strontium calcium nitride SrCa2N2 (C2/m, no. 12) by HSE -> calculated electronic band gap 0.86 eV
LaNb3O6 (P63/mcm) by HSE -> calculated electronic band gap 2.14 eV
AlTeF7 (C2/m, no. 12) by evGW0 -> calculated electronic band gap 10.04 eV
NaAg2Mg2Ga3S8 (P2, no. 3) by HSE -> calculated electronic band gap 2.57 eV
lithium yttrium indium sulfide Li3YIn2S6 (C2/m, no. 12) by HSE06+D3 -> calculated electronic band gap 2.88 eV
Li2MgCl4 (Cmmm) by HSE -> calculated electronic band gap 7.35 eV
sodium platinum selenide Na2PtSe2 (Cmc21, no. 36) by DD-RSH-CAM with spin-orbit coupling -> calculated electronic band gap 2.36 eV
3R-YCuO2 by an optimally tuned hybrid with spin-orbit coupling -> calculated electronic band gap 4.58 eV [experiment: YCuO2 (phase not stated): optical gap 3.5 eV]
NaSr4SiS4 (Ccce) by r²SCAN -> calculated electronic band gap 1.23 eV
CdZn2O3 (Cmc21) by HSE -> calculated electronic band gap 1.86 eV
cesium tantalum sulfide Cs4Ta2S11 (Pca21, no. 29) by HSE -> calculated electronic band gap 2.66 eV
Ca2YbCd2As2Se2 (R-3m) by HSE -> calculated electronic band gap 1.71 eV